Simulation summary

A Tc substitutional on Sn in rutile tin dioxide (charge +2, spin 1/2, about D2h symmetry, nucleus: Tc with 6 O at 1.89 to 1.93 Å, part of the defect and with the most spin) was studied in HSE06 (remark: transition-metal guests' couplings missed their lab check; the orbital term is left out, and may be large), where its smallest-magnitude principal value of the ⁹⁹Tc hyperfine tensor equals -118 MHz, its ⁹⁹Tc HFC tensor principal component (intermediate in magnitude) equals -168 MHz, its ⁹⁹Tc principal hyperfine coupling constant of largest magnitude equals -553 MHz and its core-polarization contribution to the ⁹⁹Tc isotropic hyperfine coupling equals -88.2 MHz.
Tc at a substitutional site in cubic diamond (carbon) (charge 0, spin 1/2, about D2d symmetry, nucleus: Tc with 12 C at 1.83 to 2.59 Å, part of the defect and with the most spin) was studied in HSE06 (remark: transition-metal guests' couplings missed their lab check; the orbital term is left out, and may be large), where its smallest-magnitude principal value of the ⁹⁹Tc hyperfine tensor equals 34.7 MHz, its ⁹⁹Tc HFC tensor principal component (intermediate in magnitude) equals -313 MHz, its ⁹⁹Tc principal hyperfine coupling constant of largest magnitude equals -313 MHz and its core-polarization contribution to the ⁹⁹Tc isotropic hyperfine coupling equals -66.0 MHz.